Computed values

r²SCAN ΔSCF on r²SCAN+rVV10 geometries gives a surface Al atom (bonded to 3 O, and to F of the adsorbate; 0.4 Å above the adsorbate-free surface's top heavy atom) beside reacted SF4 (split into F3S (on O) and F (on Al)) on bare, unpassivated (0001) surface of the α polymorph of Al₂O₃ (θ = 0.73 nm⁻²) (remark: its lab check passed, but had no case like this; other products may be lower) an Al 2p3/2 core-level shift with respect to the substrate line of -0.67 eV, an initial-state contribution to the Al 2p3/2 core-level shift relative to the substrate peak of -1.24 eV and a core-hole screening contribution to the Al 2p3/2 BE shift relative to the substrate signal of 0.57 eV.